P substituting for O (next to 3 Mg and 1 Zn) in MgZnO2 (P3m1) (1 in 18) was studied in mBJ, where its net spin moment of the cell equals 1 μB and its largest spin moment on one atom equals 0.420 μB.
Within DFT-PBEsol, N substituting for O (site 1 of 4) in Y2TaNbO8 (C2) (1 in 16) is found to have a net spin moment of the cell of 1 μB and a largest spin moment on one atom of 0.492 μB.